Calculated properties

Compound	Symmetry	Theory	Remark	Mixing energy relative to GdPtBi and LaPtBi in the F-43m structure [meV atom⁻¹]
La3GdPt4Bi4	P-43m, No. 215	PW91+U	doubtful: it includes the strain energy of another functional's geometry	3.490